Simulation summary

Compound & Space group & Case & Theory & Result \\
\hline
La₂Al₂Se₃S & Cm & - & BEEF-vdW & bulk modulus B 57 GPa \\
La₄GaPS₂ & P2/m & same cell size and shape as Y₄GaPS₂ & r²SCAN & resistivity ρ at 300 K 51 uOhm cm \\